Hf₂Pd₂SiGe₃ in Amm2, #38 by DFT-HSE06 -> density of states N(E) averaged over approximately EF ± 0.2 eV 0.239 states/eV per atom